DFT-LDA predicts that a sheet of GeCr2SiSe6 (space group R3) (1 layer) has an electron affinity χ of 5.1 eV. DFT-LDA predicts that the (110) zinc-blende MgSe surface (space group F4̄3m, #216) (16.8 Å thick layer) has an electron affinity χ of 3.9 eV. Experimentally, O2Ti (rutile, P42/mnm) has an electron affinity of 4 eV (single crystal, derived from Au barrier height, assuming effective mass 9 m0, Au Schottky barrier). DFT (PBE) predicts that the (100) rutile O₂Ti surface (6.9 Å thick layer) has an electron affinity χ of 5.8 eV. DFT (PBE) gives the (110) double perovskite Ba₂MoO₆Zn surface (5.8 Å thick layer) an electron affinity χ of 3.2 eV. Experimentally, O2Sn (P42/mnm) has an electron affinity of 4.45 eV. PW91 predicts that the (001) scrutinyite-type O₂Sn surface (10.5 Å thick layer) has an electron affinity χ of 6.6 eV. In the lab, S2Sn (P-3m1) shows an electron affinity of 4.2 eV. PBE+D3(BJ) gives a two-dimensional (2D) nanosheet of 4H-S₂Sn (space group P6₃mc, #186) (3-layer) an electron affinity χ of 5.3 eV. When the (10-10) surface of OZn (P63mc) is measured, the electron affinity is 4.6 eV (single crystal, (10-10) face, sputtered and annealed, extrapolated to time zero after annealing, ARUPS). PBE+D4 gives the (101̄0) OZn surface (8.5 Å thick layer) an electron affinity χ of 4.8 eV. r2SCAN meta-GGA gives the (112̄0) ordered Sn₀.₂₅Si₀.₇₅ surface (space group R3m, #160) (H-capped slab of thickness 10.2 Å) an electron affinity χ of 3.5 eV. HSE06@PBE gives a two-dimensional (2D) nanosheet of ordered InTe₀.₂₅S₀.₇₅ (remark: doubtful) an electron affinity χ of 3.4 eV. DFT-LDA gives a two-dimensional (2D) nanosheet of As₂Se₃ (space group R3̄m, #166) (2-layer) an electron affinity χ of 5.0 eV. As measured, CdTe (cubic, F-43m) has an electron affinity of 4.4 eV. PBE+D3 gives the (110) CdTe surface (9.2 Å thick layer) an electron affinity χ of 3.8 eV. Experiment gives OSn (P4/nmm) an electron affinity of 3.8 eV (printed film about 4 nm thick, UPS). PBE+D3 gives a two-dimensional (2D) nanosheet of α-OSn (1-layer slab) an electron affinity χ of 2.4 eV. DFT (PBE) gives the (112̄0) ordered AlP₀.₅Sb₀.₅ surface (space group P3m1, #156) (4.1 Å thick layer) an electron affinity χ of 3.9 eV. HSE06@PBE gives the (112̄0) ordered Ga₀.₅Al₀.₅N surface (space group P3m1, #156) (9.4 Å thick layer) an electron affinity χ of 3.1 eV. PBE0@PBE predicts that a two-dimensional (2D) nanosheet of ordered Sb₂Se₀.₅S₂.₅ (space group Cm, #8) (1-layer slab) (remark: doubtful) has an electron affinity χ of 4.4 eV. DFT (PBEsol) gives the (110) beta-O₇Si₂Y₂ surface (space group C2/m, #12) (5.4 Å thick layer) an electron affinity χ of 2.4 eV.